Calculated properties

* amorphous HfO2 with 6.7 OH per nm², (cyclopentadienyl)tris(dimethylamido)hafnium adsorbed on a full inhibitor layer of butyltrihydroxysilane (bound by Si(nBu)(OH)3 + OH* → SiC4H11O3* + H2O; 4.2 per nm²), less one molecule per cell,, 1.19 nm² cell, gas at 10 Pa: transition-state theory on ωB97M-V//r2SCAN+rVV10 (remark: not checked against measurements; one patch of a glass that a learned potential made; the reference layer relaxed to a lower form; with estimated vibrations) log10 of the equilibrium fractional coverage by the intact molecule at 250 °C, ignoring reactions -5.7
* low-density a-InGaZnO4 (ρ = 4.75 g/cm³), O atom (bonded to 2 In and 2 Zn; 3.35 Å from the defect) at interstitial H (charge -1; as a hydroxyl; nearest metals In at 2.5 Å, Zn at 2.5 Å, In at 2.8 Å, Ga at 2.9 Å and In at 3.0 Å): r²SCAN (remark: such values missed their lab check; a learned potential made the glass; metals trap two of the electrons, and in HSE06 such forms are almost never as stable as charge +1) NQCC C_Q for ¹⁷O -1.83 MHz, EFG asymmetry parameter η 0.34
* rutile SnO2 in P4_2/mnm, No. 136, aluminum incorporated on the tin sublattice (AlSn), charge -1, atom: O with 1 Al at 1.95 Å and 2 Sn at 2.04 to 2.06 Å, 2.0 Å from the defect: r2SCAN ΔSCF (remark: such values missed their lab check) ΔBE(O 1s) vs. defect-free bulk -0.73 eV, O 1s initial-state CLS vs. defect-free bulk -0.83 eV, final-state contribution to the O 1s core-level shift relative to the perfect crystal 0.10 eV
* isolated Ta atom on a single MoS2 layer, without surface reaction: GGA-PBEsol (remark: the same calculation in r2SCAN+rVV10 missed its lab check; rests on an intact structure that is metastable against reacting with the surface) adatom binding energy E_b, free-atom reference (positive = bound) 3.67 eV